{"formula": "CaCl3F12", "sg": "R3c", "xc": "DFT-r2SCAN", "average Bader charge of Ca [e]": 1.71, "average Bader charge of Cl [e]": 1.42, "average Bader charge of F [e]": -0.50}
{"formula": "TlSO2Cl", "sg": "P21", "xc": "r²SCAN+rVV10", "average Bader charge of Tl [e]": 0.81, "average Bader charge of S [e]": 2.37, "average Bader charge of Cl [e]": -0.57, "average Bader charge of O [e]": -1.30}
{"formula": "Rh3Se4", "sg": "P-1", "xc": "DFT-r2SCAN", "average Bader charge of Rh [e]": 0.26, "average Bader charge of Se [e]": -0.19}
{"formula": "ordered Ba0.8Sr0.2Te", "sg": "I4/mmm", "xc": "r²SCAN+rVV10", "average Bader charge of Ba [e]": 1.41, "average Bader charge of Sr [e]": 1.51, "average Bader charge of Te [e]": -1.43}
{"formula": "Sc4PdAg", "sg": "F-43m", "xc": "DFT-r2SCAN", "average Bader charge of Sc [e]": 1.25, "average Bader charge of Pd [e]": -2.51, "average Bader charge of Ag [e]": -1.89}
{"formula": "Pt3Cu3Ga2", "sg": "Pmmm", "xc": "DFT-r2SCAN", "average Bader charge of Pt [e]": -0.72, "average Bader charge of Cu [e]": 0.23, "average Bader charge of Ga [e]": 0.75}
{"formula": "Cs4Os2OCl10", "sg": "Pbca", "xc": "r²SCAN+rVV10", "average Bader charge of Cs [e]": 0.87, "average Bader charge of Os [e]": 1.62, "average Bader charge of O [e]": -0.82, "average Bader charge of Cl [e]": -0.59}
{"formula": "Y2NiRh3", "sg": "R-3m", "xc": "DFT-r2SCAN", "average Bader charge of Y [e]": 1.62, "average Bader charge of Ni [e]": -0.36, "average Bader charge of Rh [e]": -0.96}
{"formula": "TlAg2SbCl6", "sg": "R-3", "xc": "r²SCAN+rVV10", "average Bader charge of Tl [e]": 0.77, "average Bader charge of Ag [e]": 0.62, "average Bader charge of Sb [e]": 1.69, "average Bader charge of Cl [e]": -0.62}
{"formula": "Rb2AuCl", "sg": "Cmcm", "xc": "r²SCAN+rVV10", "average Bader charge of Rb [e]": 0.81, "average Bader charge of Au [e]": -0.76, "average Bader charge of Cl [e]": -0.86}
{"formula": "SrSn6Bi2", "sg": "C2/m", "xc": "r²SCAN+rVV10", "average Bader charge of Sr [e]": 1.37, "average Bader charge of Sn [e]": -0.14, "average Bader charge of Bi [e]": -0.28}
{"formula": "Ag3GeSe2S2", "sg": "C2", "xc": "DFT-r2SCAN", "average Bader charge of Ag [e]": 0.42, "average Bader charge of Ge [e]": 1.21, "average Bader charge of Se [e]": -0.52, "average Bader charge of S [e]": -0.72}
{"formula": "KTiVF6", "sg": "C2/c", "xc": "r²SCAN+U", "average Bader charge of K [e]": 0.92, "average Bader charge of Ti [e]": 2.20, "average Bader charge of V [e]": 1.62, "average Bader charge of F [e]": -0.79}
{"formula": "ordered SrSe0.5S0.5", "sg": "R-3m", "xc": "r²SCAN+rVV10", "average Bader charge of Sr [e]": 1.51, "average Bader charge of Se [e]": -1.50, "average Bader charge of S [e]": -1.53}
{"formula": "Y3MgAu2", "sg": "P4/mmm", "xc": "DFT-r2SCAN", "average Bader charge of Y [e]": 1.53, "average Bader charge of Mg [e]": -0.59, "average Bader charge of Au [e]": -2.00}
{"formula": "Hf2Mn2Ga", "sg": "P4/mbm", "xc": "DFT-r2SCAN", "average Bader charge of Hf [e]": 1.19, "average Bader charge of Mn [e]": -0.81, "average Bader charge of Ga [e]": -0.76}
{"formula": "Gd2Co3Si5", "sg": "Ibam", "xc": "DFT-r2SCAN", "average Bader charge of Gd [e]": 1.53, "average Bader charge of Co [e]": -0.72, "average Bader charge of Si [e]": -0.18}
{"formula": "Na2LiNp3Se6", "sg": "C2/m", "xc": "r²SCAN+rVV10", "average Bader charge of Na [e]": 0.86, "average Bader charge of Li [e]": 0.92, "average Bader charge of Np [e]": 1.78, "average Bader charge of Se [e]": -1.33}
{"formula": "TaNbWMn", "sg": "P4mm", "xc": "DFT-r2SCAN", "average Bader charge of Ta [e]": 0.70, "average Bader charge of Nb [e]": 0.73, "average Bader charge of W [e]": -0.78, "average Bader charge of Mn [e]": -0.65}
{"formula": "MnTi2O4", "sg": "I41/a", "xc": "r²SCAN+U", "average Bader charge of Mn [e]": 1.50, "average Bader charge of Ti [e]": 2.03, "average Bader charge of O [e]": -1.39}
{"formula": "Gd2Zn17", "sg": "R-3m", "xc": "DFT-r2SCAN", "average Bader charge of Gd [e]": 1.48, "average Bader charge of Zn [e]": -0.17}
{"formula": "ordered Ba1.5Ca1.5Ag2", "sg": "Amm2", "xc": "DFT-r2SCAN", "average Bader charge of Ba [e]": 1.04, "average Bader charge of Ca [e]": 0.90, "average Bader charge of Ag [e]": -1.45}
{"formula": "ZnGa8Al5", "sg": "I-4", "xc": "DFT-r2SCAN", "average Bader charge of Zn [e]": 0.07, "average Bader charge of Ga [e]": -0.58, "average Bader charge of Al [e]": 0.92}
{"formula": "YPd2In3", "sg": "Immm", "xc": "DFT-r2SCAN", "average Bader charge of Y [e]": 1.73, "average Bader charge of Pd [e]": -1.10, "average Bader charge of In [e]": 0.16}